First-principles data

the SiCl4 adsorbate on a tetragonal WSi2(112) slab with Si termination and a pre-existing O adlayer of 12.1 atoms nm⁻² (1.24 nm² surface supercell) was studied in rev-vdW-DF2 (remark: the surface itself rearranges; may include a further rebuilding of the surface), where its maximum Cl-Si bond length within the adsorbate equals 2.05 Å.
SiHCl3 adsorbed on Si-terminated PtSi(011) (axes b < a < c) precovered with 3.8 CH3 per nm² (1.58 nm² surface supercell) was studied in rev-vdW-DF2, where its maximum Cl-Si bond length within the adsorbate equals 2.06 Å and its internal Si-H bond length of the adsorbate equals 1.48 Å.